Computed values

## Ta3B2, (101) film, about 9 Å thick, with Hf for the outermost Ta
HISS results
theoretical electronic band gap: 0.0 eV

## ordered In₀.₂Ga₀.₄Al₀.₄P (space group I-4m2)
hybrid DFT (HSE06) results
theoretical electronic band gap: 2.1 eV

## CaScSe₂ (space group R-3m)
hybrid DFT (HSE06) results
theoretical electronic band gap: 0.0 eV

## tetragonal double perovskite barium holmium tantalate, (100) face, slab thickness = 5.9 Å
hybrid DFT (HSE06) results
theoretical electronic band gap: 4.5 eV

## AuCu₂Sn₄, slab cut parallel to the (0001) plane, roughly 9 angstroms thick, using the ordered phase's crystallographic axes, outermost tin atoms replaced by indium
HSEsol results
theoretical electronic band gap: 0.0 eV

## ordered InSbSe₀.₅S₀.₅ (space group Pm)
HSE06+D3 results
theoretical electronic band gap: 1.5 eV

## half-Heusler NiMnSb (space group F-43m), (110) face, slab thickness = 8.2 Å
DFT (PBEsol) results
theoretical electronic band gap: 0.0 eV
experiment: bulk NiMnSb (C1_b half-Heusler, F-43m): band gap 0 eV (metallic, no gap)

## Mo₂Si₃C₅ (space group Imm2)
hybrid DFT (HSE06) results
theoretical electronic band gap: 0.0 eV

## Mg2SeS (space group Fmm2)
HSEsol results
theoretical electronic band gap: 3.8 eV

## MgNi2Si2 (space group I4/mmm)
HSE12s results
theoretical electronic band gap: 0.0 eV

## HfNb₂P (space group Cmcm), (010) face, slab thickness = 14.7 Å
hybrid DFT (HSE06) results
theoretical electronic band gap: 0.0 eV

## Bi₂Sb₃GaTe₉ (space group Cm)
r2SCAN+D3(BJ) results
remark: doubtful: the gap is so narrow that the bands may be crossed or inverted
theoretical electronic band gap: 0.0 eV